Calculated properties

GGA-PBEsol gives UIrSi3 (space group I4mm) a volume per atom of 16.5 Å^3/atom.